crystal	system	theory	max. F restoring force [eV/Å]	vertical rise Δz of F at maximum force [Å]	zenith angle of the direction of travel as the ejected F clears the surface [deg]	E_kin,∥(F) on clearing the surface [eV]	slab kinetic energy as the F atom clears the surface [eV]	greatest atomic displacement in the substrate at the instant the recoiling F escapes [Å]
initially bare α-Al2O3(0001), then modified (O replaced by 2 F: 0.7 per nm²)	recoil ejection of F from the surface, kick along the outward normal to the F atom, which has 3 F-Al bonds to the surface and lies 2.33 Å below the highest atom, 1.37 nm² cell at 0 K, one trajectory after a recoil of 14.97 eV	r²SCAN molecular dynamics	6.91	1.43	28	0.68	3.30	1.89